Calculated properties

Formula & System & Method & Remark & Initial-state Ga 1s core-level shift (CLS) from the mean Ga binding energy in the defect-free film [eV] \\
\hline
glassy InGaZnO4 & Ga atom (neighbours O at 1.90, 1.90, 1.96, 2.00 and 2.01 Å; nearest metal In at 3.12 Å), pristine, quenched model 4 & r²SCAN & not checked against measurements; a learned potential made the glass & -0.09 \\